r2SCAN run on Li2ZnSiS4 (space group Pmn2_1) (remark: doubtful) finished: hole mass (harmonic mean over directions) = 1.317 m_e
LDA run on In4NAs2P (space group R3m) finished: theoretical band gap = 0.00 eV
TM run on iron platinum (FePt) (space group P4/nmm) finished: magnetic moment = 1.57 μB/atom [experiment: FePt (L1_0, P4/mmm): saturation moment per atom = 1.7 μB (approximate value, magnetometry)]
PBEsol+SOC run on TiNb3S8 (space group R3m) finished: density of states within about 0.4 eV of the Fermi level = 0.684 states/eV per atom, largest spin moment on one atom = 0.186 μB, largest orbital moment on one atom, in size = 0.017 μB